Computed values

| crystal | symmetry | system | theory | remark | result |
|---|---|---|---|---|---|
| Nb4AlC3 | P63/mmc | +1.2% shear strain between [1-100] and [11-20] | DFT (LDA) | - | density of states within about 0.4 eV of the Fermi level 0.291 states/eV per atom |
| LiNi6In3Sb3 | P-6m2 | - | PBEsol+SOC | - | density of states within about 0.4 eV of the Fermi level 0.501 states/eV per atom |
| WMoPt3Al7 | P312 | -4.5% equibiaxial strain in (11-20), other strain components zero | DFT-PBE | - | density of states within about 0.4 eV of the Fermi level 0.400 states/eV per atom; energy relative to the unstrained cell 84.62 meV/atom; mean in-plane stress, positive in tension -21.95 GPa |
| HfPt3SSe7 | Pm | - | PBE+D3(BJ) | - | density of states within about 0.4 eV of the Fermi level 0.184 states/eV per atom |
| Sr3NbRu2O9 | Cmmm | (001)-plane biaxial strain: +1% | DFT-PBE | - | density of states within about 0.4 eV of the Fermi level 0.370 states/eV per atom; spin polarisation near the Fermi level -33.28 %; largest spin moment on one atom 0.980 μB; energy relative to the unstrained cell 2.634 meV/atom; mean in-plane stress, positive in tension 3.395 GPa |
| ScRh6C2Se2 | Pm | - | DFT-PBE | - | density of states within about 0.4 eV of the Fermi level 0.601 states/eV per atom |
| HfW2TiSi8 | Amm2 | - | PW91 | - | density of states within about 0.4 eV of the Fermi level 0.413 states/eV per atom |
| CrFeNi2 | Pmmm | +1.6% biaxial strain in the (001) plane, other dimensions held | DFT-PBE | - | density of states within about 0.4 eV of the Fermi level 1.067 states/eV per atom; largest spin moment on one atom 2.600 μB; energy relative to the unstrained cell 7.205 meV/atom; mean in-plane stress, positive in tension 6.634 GPa |
| AlBP2 | P-6m2 | - | DFT-r2SCAN | - | density of states within about 0.4 eV of the Fermi level 0.271 states/eV per atom |
| CoNi3Ge2Si2 | Pmm2 | -3.6% uniaxial strain along [010] | DFT-r2SCAN | - | density of states within about 0.4 eV of the Fermi level 0.348 states/eV per atom; uniaxial stress, positive in tension -0.160 GPa |
| MnCoNi2 | Pmmm | -0.5% uniaxial strain along [001] | AM05 | - | density of states within about 0.4 eV of the Fermi level 1.294 states/eV per atom; largest spin moment on one atom 2.813 μB |
| NbWSe2Te2 | P3m1 | - | DFT-r2SCAN | doubtful | density of states within about 0.4 eV of the Fermi level 0.452 states/eV per atom |
| Mn3InC | Pm-3m | FM state | AM05 | - | density of states within about 0.4 eV of the Fermi level 0.970 states/eV per atom; spin polarisation near the Fermi level -28.89 %; largest spin moment on one atom 1.490 μB |
| ZrTiSn2Te8 | P2/m | (100)-plane biaxial strain: -0.8% | PBE+D3(BJ) | - | density of states within about 0.4 eV of the Fermi level 0.552 states/eV per atom; energy relative to the unstrained cell 0.882 meV/atom; mean in-plane stress, positive in tension -0.482 GPa |
| Mo | I4/mmm | - | WC | - | density of states within about 0.4 eV of the Fermi level 0.952 states/eV per atom |
| Sn2S2SeTe | P3m1 | ε_[0001] = -0.5%, uniaxial | r2SCAN+D3(BJ) | - | density of states within about 0.4 eV of the Fermi level 0.219 states/eV per atom |
| SiMo4Ge7 | Pm | - | DFT-PBE | - | density of states within about 0.4 eV of the Fermi level 0.149 states/eV per atom |
| Ti3Nb3Al2C4 | P-3m1 | - | MS2 | - | density of states within about 0.4 eV of the Fermi level 0.304 states/eV per atom |
| Li3Ti8O16 | P-4m2 | ε_[001] = +1.5%, uniaxial | DFT-PBEsol | - | density of states within about 0.4 eV of the Fermi level 0.288 states/eV per atom; energy relative to the unstrained cell 0.960 meV/atom; uniaxial stress, positive in tension 1.986 GPa |
| Hf2WTiO8 | Pm | (001)-plane biaxial strain: -1.6% | DFT-PBEsol | - | density of states within about 0.4 eV of the Fermi level 0.363 states/eV per atom; largest spin moment on one atom 0.000 μB; energy relative to the unstrained cell 4.993 meV/atom; mean in-plane stress, positive in tension -4.303 GPa |
| V5B2Si T2 phase | - | ε_[110] = +3%, uniaxial | DFT-r2SCAN | - | density of states within about 0.4 eV of the Fermi level 0.444 states/eV per atom; energy relative to the unstrained cell 12.51 meV/atom; uniaxial stress, positive in tension 11.83 GPa |
| PdSbI | Pca21 | -4.5% equibiaxial strain in (001), other strain components zero | PBE+D3(BJ) | - | density of states within about 0.4 eV of the Fermi level 0.483 states/eV per atom; energy relative to the unstrained cell 52.60 meV/atom; mean in-plane stress, positive in tension -8.541 GPa |
| Ba5Ge3H | I4/mcm | - | DFT-PBE | doubtful | density of states within about 0.4 eV of the Fermi level 0.485 states/eV per atom |
| W3ReO12 | P4/mmm | - | DFT-PBE | doubtful | density of states within about 0.4 eV of the Fermi level 0.119 states/eV per atom |